* Si(100)-(2×1), with one H on each dimer atom, reaction Si-H* + MoO2Cl2 → Si-(MoO2Cl2·H)*, 1.18 nm² cell: r2SCAN+rVV10 bond distance of the new H-Mo bond in the final state 1.69 Å, bond distance of the new O-Si bond in the final state 1.67 Å